HfAgZn (P-6m2) by HSE06 hybrid DFT → calculated E_gap 0.00 eV